Calculated properties

With GGA-PBEsol, we obtain for HfZr2SiC4 in P3m1, #156 (-0.75% biaxial strain parallel to (11-20)) (remark: without LO-TO splitting) a top optical phonon of 758 cm-1.
Calculations on InCu in P63/mmc (at 5 GPa) with PET-MAD-S 1.6 (machine-learned potential) (remark: without LO-TO splitting) yield a top optical phonon of 264 cm-1.
With GGA-PBEsol, we obtain for NbS in P-6m2 (+2% biaxial strain in the (10-10) plane, other dimensions held) (remark: without LO-TO splitting) a top optical phonon of 341 cm-1.
With HSE03, we obtain for Rh4Ni in I4/m, #87 (remark: without LO-TO splitting) a top optical phonon of 225 cm-1.
With HSE06 hybrid DFT, we obtain for CsKPdO2 in C2/m, #12 (in the unit cell of KRbPdO2) (remark: without LO-TO splitting) a top optical phonon of 552 cm-1.
Calculations on ZrSi2C3 in Imm2, #44 (uniaxially strained by +1.5% along [010]) with HSE06 hybrid DFT (remark: without LO-TO splitting) yield a top optical phonon of 812 cm-1.
Calculations on ZnCd2Hg3Te6 in P3m1 with PET-MAD-S 1.6+D3(BJ) (machine-learned potential) (remark: without LO-TO splitting) yield a top optical phonon of 185 cm-1.
With GGA-PBEsol, we obtain for strontium hexafluorozirconate (SrZrF6) in Cmme, #67 (in the unit cell of BaZrF6) (remark: without LO-TO splitting) a top optical phonon of 517 cm-1.
With GGA-PBEsol, we obtain for BaAg2P2 in I4/mmm, #139 (remark: without LO-TO splitting) a top optical phonon of 347 cm-1.
With r2SCAN meta-GGA, we obtain for Zr5Ru3 in P4/mmm, #123 (remark: without LO-TO splitting) a top optical phonon of 251 cm-1.
Calculations on wurtzite beryllium monosulfide (+1.5% biaxial (11-20) strain at constant perpendicular cell length) with SevenNet-l3i5+D3(BJ) (machine-learned potential) (remark: without LO-TO splitting) yield a top optical phonon of 582 cm-1.
With optPBE-vdW, we obtain for La3AuGa2 in P4/mmm, #123 (remark: without LO-TO splitting) a top optical phonon of 124 cm-1.
With rVV10, we obtain for SnPtS2Te2 in P2/m (-3.6% uniaxial strain along [100]) (remark: doubtful: it relaxed to a cell whose proportions differ from the given one's by over 8%; without LO-TO splitting) a top optical phonon of 272 cm-1.
Calculations on Pt2CuGa in P4/mmm, #123 with r2SCAN meta-GGA (remark: without LO-TO splitting) yield a top optical phonon of 212 cm-1.
Calculations on phi-AgIn2 in I4/mcm, #140 (at 1 GPa) with HISS (remark: without LO-TO splitting) yield a top optical phonon of 189 cm-1.
With GGA-PBEsol, we obtain for Sc2AlN3 in Immm, #71 (remark: without LO-TO splitting) a top optical phonon of 624 cm-1.
With PET-OMAD-S (machine-learned potential), we obtain for Ta2NbGe2 in P4/mbm, #127 (remark: without LO-TO splitting) a top optical phonon of 287 cm-1.
With r2SCAN meta-GGA, we obtain for Ga3PSb2 in I-4m2 (remark: without LO-TO splitting) a top optical phonon of 323 cm-1.
Calculations on RaCd2As2 in P-3m1, #164 with HISS (remark: without LO-TO splitting) yield a top optical phonon of 169 cm-1.
With HSE06 hybrid DFT, we obtain for Zr3N2 in R-3m (at 4.5 GPa) (remark: without LO-TO splitting) a top optical phonon of 519 cm-1.
With r2SCAN meta-GGA, we obtain for NaAgAu2Se2 in C2/m, #12 (remark: without LO-TO splitting) a top optical phonon of 238 cm-1.
With GGA-PBEsol, we obtain for NiBi2 in C2/m, #12 (at 1.5 GPa) (remark: without LO-TO splitting) a top optical phonon of 221 cm-1.
Calculations on Na3Sr3P2Sb in P-62m, #189 with PET-OMat-S (machine-learned potential) (remark: without LO-TO splitting) yield a top optical phonon of 209 cm-1.
With GGA-PBEsol, we obtain for ordered BaMgSe0.5S1.5 in Pmm2, #25 (remark: without LO-TO splitting) a top optical phonon of 343 cm-1.